Formula  Symmetry  System  Functional  Remark  Result
Al7Ni5  Pmm2  -  HSE  -  density of electronic states g(E) within roughly 0.4 eV on either side of the Fermi level 0.332 states/eV per atom
TaGe2  Pnma, #62  -  GGA-PBEsol  -  density of electronic states g(E) within roughly 0.4 eV on either side of the Fermi level 0.466 states/eV per atom
RuCo3Rh8Mo4  Cm, #8  -  r2SCAN+rVV10  -  density of electronic states g(E) within roughly 0.4 eV on either side of the Fermi level 0.625 states/eV per atom; spin polarization near the Fermi level 3.30 %; maximum site-projected spin moment 1.703 μ_B
Ag2MgTeSe4  Imma, #74  +0.5% biaxial strain in the (010) plane  r²SCAN  -  density of electronic states g(E) within roughly 0.4 eV on either side of the Fermi level 0.280 states/eV per atom; elastic strain energy 0.293 meV atom⁻¹; mean in-plane stress σ_∥ (positive = tensile) 0.411 GPa
GaAl2Fe9  C2/c, #15  -  HSE  doubtful: the cells may be in different spin or electronic states, so their differences needn't come from the stated change  density of electronic states g(E) within roughly 0.4 eV on either side of the Fermi level 0.356 states/eV per atom; spin polarization near the Fermi level -36.02 %; maximum site-projected spin moment 2.939 μ_B
ZnCuRhY3Cd3  P-62c, #190  -  r²SCAN  -  density of electronic states g(E) within roughly 0.4 eV on either side of the Fermi level 0.611 states/eV per atom
Zr4S2Se5Te  P3m1  -0.75% biaxial strain in the (0001) plane  MS-B86bl  -  density of electronic states g(E) within roughly 0.4 eV on either side of the Fermi level 0.197 states/eV per atom
V3MoC4  P4/mmm  -  HISS  -  density of electronic states g(E) within roughly 0.4 eV on either side of the Fermi level 0.411 states/eV per atom
GaInCu4Zr10  Cmmm, #65  at 10 GPa  GGA-PBEsol  -  density of electronic states g(E) within roughly 0.4 eV on either side of the Fermi level 0.768 states/eV per atom
PuGe2  C2/c, #15  +2.25% uniaxial strain along [001]  GGA-PBEsol  doubtful: the cells may differ in a second way, such as a distortion that only some of them made, so their differences needn't come from the stated change  density of electronic states g(E) within roughly 0.4 eV on either side of the Fermi level 2.114 states/eV per atom; elastic strain energy 0.942 meV atom⁻¹; tension-positive uniaxial stress 1.324 GPa
WTaSe5  C2/c, #15  -  DFT-LDA  -  density of electronic states g(E) within roughly 0.4 eV on either side of the Fermi level 0.636 states/eV per atom
VMo3Se8  Pmm2, #25  -  rVV10  -  density of electronic states g(E) within roughly 0.4 eV on either side of the Fermi level 0.381 states/eV per atom; G_VRH 28.26 GPa; E_VRH 71.08 GPa; Hill-averaged Poisson ratio 0.258
MoPtO4  P2_12_12, #18  -  GGA-PBEsol  -  density of electronic states g(E) within roughly 0.4 eV on either side of the Fermi level 0.545 states/eV per atom; E − E(P2/c ordering) 53.19 meV atom⁻¹
Si9C7  R3m  -  rev-vdW-DF2  doubtful  density of electronic states g(E) within roughly 0.4 eV on either side of the Fermi level 0.226 states/eV per atom
W5Se8  C2/m, #12  on the lattice of W5Te8  GGA-PBEsol  -  density of electronic states g(E) within roughly 0.4 eV on either side of the Fermi level 0.630 states/eV per atom
Pt4S  P-42_1c, #114  -  rev-vdW-DF2  -  density of electronic states g(E) within roughly 0.4 eV on either side of the Fermi level 0.641 states/eV per atom
Co6IrCu2Ru6  Cm, #8  -0.8% uniaxial strain along [001]  HSE  not the ground state  density of electronic states g(E) within roughly 0.4 eV on either side of the Fermi level 0.487 states/eV per atom; spin polarization near the Fermi level -19.00 %; maximum site-projected spin moment 2.272 μ_B
Bi3Ca7O2  I4/mmm, #139  on the lattice of Sr7Bi3O2  GGA-PBEsol  -  density of electronic states g(E) within roughly 0.4 eV on either side of the Fermi level 0.518 states/eV per atom; G_VRH 13.45 GPa; E_VRH 32.30 GPa; C11 34.29 GPa; C12 11.63 GPa; C13 12.75 GPa
Al5Co6Nb  Cmmm, #65  -  GGA-PBEsol  -  density of electronic states g(E) within roughly 0.4 eV on either side of the Fermi level 0.577 states/eV per atom; spin polarization near the Fermi level 22.34 %; G_VRH 92.65 GPa; E_VRH 239.8 GPa; maximum site-projected spin moment 0.417 μ_B; Hill-averaged Poisson ratio 0.294
CuPt6Cr  P4/mmm, #123  P4/mmm order with 67% unlike pairs  BEEF-vdW  -  density of electronic states g(E) within roughly 0.4 eV on either side of the Fermi level 1.078 states/eV per atom; spin polarization near the Fermi level 28.30 %; maximum site-projected spin moment 2.463 μ_B
Nb2Ti3S2Se8  P3m1  -  HSE  -  density of electronic states g(E) within roughly 0.4 eV on either side of the Fermi level 0.311 states/eV per atom
MoRu5CoAl5  I-4m2  -  HSE  -  density of electronic states g(E) within roughly 0.4 eV on either side of the Fermi level 0.271 states/eV per atom
MnCo4Te6  R-3  -2% biaxial strain in the (0001) plane  GGA-PBEsol  not the ground state  density of electronic states g(E) within roughly 0.4 eV on either side of the Fermi level 0.813 states/eV per atom; spin polarization near the Fermi level -10.73 %; maximum site-projected spin moment 2.763 μ_B; elastic strain energy 6.951 meV atom⁻¹; mean in-plane stress σ_∥ (positive = tensile) -2.981 GPa
In2SnGeGa2Se6  Amm2, #38  -  r2SCAN+SOC  -  density of electronic states g(E) within roughly 0.4 eV on either side of the Fermi level 0.345 states/eV per atom
ZrRuSi  Pnma  -  r2SCAN+SOC  -  density of electronic states g(E) within roughly 0.4 eV on either side of the Fermi level 0.435 states/eV per atom
Y6AsP4Bi  C2/m, #12  -  mBEEF  -  density of electronic states g(E) within roughly 0.4 eV on either side of the Fermi level 0.096 states/eV per atom
Ta6CuC3S6  C2/m  -  MS0  -  density of electronic states g(E) within roughly 0.4 eV on either side of the Fermi level 0.249 states/eV per atom
VTa2HfS8  P2/m, #10  -  DFT-LDA  -  density of electronic states g(E) within roughly 0.4 eV on either side of the Fermi level 0.487 states/eV per atom; spin polarization near the Fermi level 24.12 %; maximum site-projected spin moment 1.209 μ_B
CoAl6Ge2  P-6  -  LAK  -  density of electronic states g(E) within roughly 0.4 eV on either side of the Fermi level 0.306 states/eV per atom
Sn4SSe6Te  P3m1, #156  +4.5% uniaxial strain along [11-20], other dimensions held  rVV10  -  density of electronic states g(E) within roughly 0.4 eV on either side of the Fermi level 0.273 states/eV per atom; elastic strain energy 13.06 meV atom⁻¹; tension-positive uniaxial stress 3.166 GPa
PdNiPt8La2  P6/mmm, #191  -1% biaxial strain in the (10-10) plane  HSEsol  -  density of electronic states g(E) within roughly 0.4 eV on either side of the Fermi level 0.537 states/eV per atom
InCo3Y3  Cmcm, #63  -  HSE  doubtful: it relaxed to a cell whose proportions differ from the given one's by over 8%  density of electronic states g(E) within roughly 0.4 eV on either side of the Fermi level 0.497 states/eV per atom; spin polarization near the Fermi level -12.34 %; maximum site-projected spin moment 1.991 μ_B